Simulation summary

amorphous Al2O3 with 7.2 OH/nm², reaction W(CO)6 → W(CO)5* + CO at a full inhibitor layer of (dimethylamino)trimethylsilane (bound by SiMe3(NMe2) + H* → SiC3H9* + C2H7N; 2.7 per nm²), 1.11 nm² supercell, gas pressure 10 Pa / transition-state theory on HSE06-D3(BJ)//r2SCAN+rVV10 (remark: not checked against measurements; one patch of a glass that a learned potential made; the slab has a lower form; with estimated vibrations) / Arrhenius activation energy of the reaction from the adsorbed state at 250 °C 3.14 eV / base-10 logarithm of the unimolecular rate constant from the adsorbed state in s⁻¹ at 250 °C -18.1 / log10 of the back-reaction rate constant in s⁻¹ at 250 °C 9.6 / log10 of the reactive sticking coefficient at 250 °C -28.7
amorphous SiO2 with 4.1 OH/nm², reaction [C2H3O2]* + HfCpCl3 → Cl* + [C2H3O2]Hf(C5H5)Cl2 (HfCpCl3 = trichloro(cyclopentadienyl)hafnium) at a full inhibitor layer of acetic acid (bound by AcOH + OH* → C2H3O2* + H2O; 3.4 per nm²), 1.45 nm² supercell, gas pressure 10 Pa / transition-state theory on rev-vdW-DF2//r2SCAN+rVV10 (remark: not checked against measurements; an unconfirmed saddle; one patch of a glass that a learned potential made; the slab has a lower form; with estimated vibrations) / Arrhenius activation energy of the reaction from the adsorbed state at 250 °C 1.15 eV / base-10 logarithm of the unimolecular rate constant from the adsorbed state in s⁻¹ at 250 °C 2.0 / log10 of the back-reaction rate constant in s⁻¹ at 250 °C 3.1 / log10 of the reactive sticking coefficient at 250 °C -10.5
non-crystalline Si3N4 with 4.3 surface NH2 and 4.3 surface NH per square nanometer, reaction N-H* + HBpin → N-B(pin)* + H2 (HBpin = pinacolborane), 1.16 nm² supercell, gas pressure 10 Pa / transition-state theory on optB88-vdW//r2SCAN+rVV10 (remark: r2SCAN+rVV10 missed its lab check on sticking probabilities; its edge-sharing tetrahedra may be unusually reactive; one patch of a glass that a learned potential made; the slab has a lower form) / Arrhenius activation energy of the reaction from the adsorbed state at 250 °C 0.90 eV / base-10 logarithm of the unimolecular rate constant from the adsorbed state in s⁻¹ at 250 °C 3.7 / log10 of the back-reaction rate constant in s⁻¹ at 250 °C -4.2 / log10 of the reactive sticking coefficient at 250 °C -6.1
clean (0001) facet of Ru, reaction HfCp(NMe2)3 → C11H22HfN3* + H* (by C-H scission; HfCp(NMe2)3 = (cyclopentadienyl)tris(dimethylamido)hafnium) at a full inhibitor layer of butanal (bound by butanal → C4H7O* + ½ H2; 3.8 per nm²), 1.57 nm² supercell, gas pressure 10 Pa / transition-state theory on rev-vdW-DF2//r2SCAN+rVV10 (remark: not checked against measurements; an unconfirmed saddle; with estimated vibrations) / Arrhenius activation energy of the reaction from the adsorbed state at 250 °C 0.95 eV / base-10 logarithm of the unimolecular rate constant from the adsorbed state in s⁻¹ at 250 °C -0.8 / log10 of the reactive sticking coefficient at 250 °C -15.3
clean (110) facet of W, reaction MoOCl4 → MoOCl3* + Cl* at a full inhibitor layer of butylphosphonic acid (bound by BuPO3H2 → PC4H10O3* + ½ H2; 5.4 per nm²), 1.48 nm² supercell, gas pressure 10 Pa / transition-state theory on r2SCAN+rVV10 (remark: not checked against measurements; each molecule is taken to wait as the bound ion; from a constrained structure, not a true saddle; the adsorbed precursor is ionized, so this holds only at about one per cell; the inhibitors move aside, over an unknown barrier; the top may be a constrained point on the way into the layer; with estimated vibrations) / Arrhenius activation energy of the reaction from the adsorbed state at 400 °C 1.38 eV / log10 of the pre-exponential factor for the reaction from the adsorbed state in s⁻¹ at 400 °C 12.2 / base-10 logarithm of the unimolecular rate constant from the adsorbed state in s⁻¹ at 400 °C 1.9 / log10(forward TOF / s⁻¹) at 400 °C, without the back reaction 1.9
amorphous HfO2 with 6.7 OH per nm², reaction C3H9OSi* + H2O → C3H10OSi + OH* at a full inhibitor layer of hexamethyldisilazane (bound by SiMe3(NHSiMe3) + H* → SiC3H9* + SiC3H11N; 2.5 per nm²), 1.19 nm² cell, gas at 10 Pa / transition-state theory on optB88-vdW//r2SCAN+rVV10 (remark: r2SCAN+rVV10 missed its lab check on layers' densities and losses; one patch of a glass that a learned potential made) / Arrhenius activation energy of the reaction from the adsorbed state at 250 °C 0.96 eV / base-10 logarithm of the unimolecular rate constant from the adsorbed state in s⁻¹ at 250 °C 3.2 / log10 of the back-reaction rate constant in s⁻¹ at 250 °C 9.5 / Arrhenius activation energy for product desorption into the gas phase at 250 °C 0.64 eV / log10 of the desorption rate constant of the gaseous product in s⁻¹ at 250 °C 11.1 / log10 of the reactive sticking coefficient at 250 °C -5.2
bare TiN(100) surface, reaction [C4H7O]* + Mo(PhEt)2 → [C4H7O]Mo(PhEt)* + PhEt (Mo(PhEt)2 = bis(ethylbenzene)molybdenum) at a full inhibitor layer of butanal (bound by butanal → C4H7O* + ½ H2; 5.6 per nm²), less one molecule per cell,, 1.78 nm² supercell, gas pressure 10 Pa / transition-state theory on optB88-vdW//r2SCAN+rVV10 (remark: not checked against measurements; from a constrained structure, not a true saddle; the true top may be higher; with estimated vibrations) / Arrhenius activation energy of the reaction from the adsorbed state at 250 °C 1.35 eV / base-10 logarithm of the unimolecular rate constant from the adsorbed state in s⁻¹ at 250 °C -0.2 / log10 of the reactive sticking coefficient at 250 °C -13.5